{"compound": "C4H10CuN2O4", "space_group": "C2/m", "method": "r²SCAN+rVV10", "n(C 2p) per atom summed over filled states": 2.3, "normalized first moment of the occupied C 2p projected density of states about the VBM [eV]": -5.90, "n(O 2p) per atom summed over filled states": 4.7, "normalized first moment of the occupied O 2p projected density of states about the VBM [eV]": -3.91}
{"compound": "Mg2FeTeO6", "space_group": "P1, #1", "method": "r²SCAN+U", "average spin moment ms per Fe site including the moments it induces [μ_B]": 4}
{"compound": "AgBi", "space_group": "P21/m, #11", "method": "r²SCAN+rVV10", "46 component of the elastic stiffness tensor in Voigt notation [GPa]": -0.6}
{"compound": "C9H9N5O3", "space_group": "Cc, #9", "method": "r²SCAN+rVV10", "V/N [Å³ per atom]": 9.7}